Simulation summary

Hg2SiTe4 (I-42m), V_{Si}[0], relative to the pure elements, supercell of 35 atoms by DFT-r2SCAN => energy of formation 3.02 eV
TaRh (P4/nmm), (001) surface, t_film = 6.0 Å by DFT-r2SCAN => work function φ 4.09 eV